Q: What does DFT (PBEsol) give for Ni₂PdO₄ (space group Cmmm) (remark: not the ground state; doubtful: the cell and its end members may not have kept one structure)?
A: The energy of mixing from Ni3O4 and Pd3O4 in the Cmmm structure is 75.14 meV/atom.